amorphous multicomponent oxide with In, Ga and Zn cations in a mole ratio of 10:1:1, In atom (bonded to 4 O; to 5 O without the defect; 2.05 Å from the defect) at an O vacancy (charge 0; the missing O was bonded to 3 In; nearest metals In at 1.7 Å, In at 2.1 Å, In at 2.1 Å, In at 3.1 Å and In at 3.6 Å) / DFT-r2SCAN (remark: such values missed their lab check, which had only other elements; a learned potential made the glass) / C_Q (e²qQ/h) of ¹¹⁵In: 237 MHz / EFG asymmetry parameter η: 0.82
gaseous nitrous oxide (N2O), N atom (bonded to N and O), free molecule / r2SCAN+rVV10 / d(N–N): 1.13 Å / internuclear distance of the nitrogen-oxygen bond: 1.18 Å
B in place of one Cu atom 1.8 Å below the Cu(100) surface / RPBE on rescaled rev-vdW-DF2 geometries (remark: the same calculation in rev-vdW-DF2 missed its lab check on pure metals) / substitution energy E_sub with BH3 gas minus 3/2 H2 as the B reservoir and solid Cu as the Cu reservoir: 0.75 eV / solute segregation energy (zero at the corresponding site 5.4 Å deep, negative where this site is more stable): -0.31 eV
an isolated pair of neutral Ne and Cl atoms, lowest electronic state found / scalar-relativistic r2SCAN / HOMO energy at 0.125 Å: -1.97 eV / HOMO energy at 0.15 Å: -1.78 eV / HOMO energy at 0.2 Å: -2.10 eV / HOMO energy at 0.25 Å: -2.60 eV / HOMO energy at 0.3 Å: -2.93 eV / HOMO energy at 0.35 Å: -4.42 eV
an isolated pair of neutral V and Se atoms, lowest electronic state found, spin-unrestricted / scalar-relativistic r2SCAN / 2M_S at R = 0.6 Å: 1 / 2M_S at R = 0.7 Å: 1 / 2M_S at R = 0.8 Å: 1 / 2M_S at R = 0.9 Å: 1 / 2M_S at R = 1 Å: 3 / 2M_S at R = 1.1 Å: 5
amorphous Ga2O3, O atom (bonded to 3 Ga; 2.96 Å from the defect) at an O vacancy (charge +2; the missing O was bonded to 3 Ga; nearest metals Ga at 2.1 Å, Ga at 2.1 Å, Ga at 2.3 Å, Ga at 2.7 Å and Ga at 3.1 Å) / LAK on r2SCAN geometries (remark: such values missed their lab check; a learned potential made the glass) / nuclear quadrupole coupling constant C_Q of ¹⁷O: 5.77 MHz
Pt_2/1T-SnS2 (monolayer), most stable structure found, including reactions with the surface / r2SCAN+rVV10 (remark: it reacts with the surface, and a lower structure may well be missing) / shortest Pt-Pt distance in the cluster: 2.66 Å / shortest distance to a surface S atom: 2.25 Å / Σq_Bader over the cluster atoms: -0.01 e / cluster-projected net spin moment, Hirshfeld scheme: 0.0 μB / cluster adhesion energy referenced to the unrelaxed gas-phase cluster in its supported shape (positive means bound): 7.49 eV
low-density amorphous InGaZnO4 (5.53 g/cm³), H atom (neighbours Zn at 1.69 Å (which has 2 O), Zn at 1.71 Å (3 O); nearest O at 2.82 and 3.01 Å) at an O vacancy holding two H (charge 0; as two H on metals; the missing O was bonded to 1 Ga and 2 Zn; nearest metals Zn at 1.7 Å, Ga at 2.2 Å, Zn at 2.6 Å, Zn at 3.3 Å and Ga at 3.7 Å) / HSE06 on r2SCAN geometries (remark: such values missed their lab check, which had only other elements; a learned potential made the glass; includes a lasting rearrangement of the glass) / ²H quadrupolar coupling constant (C_Q): 0.056 MHz / EFG asymmetry parameter η: 0.48
ZnO (P63mc) with Sc on 6.25% of the Zn sites (2.6×10²¹ cm⁻³), periodic array of neutral dopants, at the undoped r2SCAN lattice, no spin-orbit coupling / LAK on r2SCAN geometries (remark: the same calculation in HSE06 missed its lab check) / rigid-band optical mass m*_opt along c of the undoped crystal at matched electron density: 0.567 mₑ / optical effective mass for E ⊥ c (pure host, rigid bands, equal electron count): 0.586 mₑ
O in fcc Rh (at the Σ3 (112)[1-10] STGB), interstitial solute, N/A = 1.41 nm⁻² / r2SCAN + Landauer transport (remark: this method missed its lab check on pure metals' clean boundaries; the functionals differ widely on the added resistance; may not be converged) / solute-induced increase in specific grain boundary resistance: 0 fΩ m² / Sharvin-corrected specific resistance: 0.367 fΩ m² / electron reflection coefficient R (mean): 45.9 % / Landauer conductance divided by cross-sectional area: 1.251 ×10¹⁵ S/m²
C substitution for Si at the (131) TB of C54 TiSi2, 0.73 nm² of boundary area per solute atom, cell axes in order of increasing length a, b, c / DFT-r2SCAN (remark: not checked against measurements; the solute relaxes over 1 Å off that site) / min E_seg vs. substitutional solute in bulk TiSi2 (E_seg < 0: segregation favored): -1.52 eV
the gas-phase ion-pair formation e⁻ + B(tBu)Cl2 → BCl2⁻ + tBu⁺ + e⁻ / r2SCAN-D4//ωB97X-D3(BJ) (remark: not checked against measurements) / E_th (thermochemical, 0 K): 9.35 eV